Compound, Symmetry, Case, Method, d_min(Si–Si) at peak stress (neighbor pairs of the unstrained lattice) [Å], Longest Si–Si bond length at peak stress (bonds as defined in the unstrained crystal) [Å], d_min(Si–Al) at peak stress (neighbor pairs of the unstrained lattice) [Å], Maximum Si–Al bond length at peak stress (bonds as defined in the unstrained crystal) [Å]
Si, Fd-3m, "ordered alloy with Al on 1 of 16 Si sites, neutral Si15Al supercell, space group F-43m, uniaxial tension along [111], all other stress components relaxed", r2SCAN meta-GGA, 2.37, 2.86, 2.51, 2.69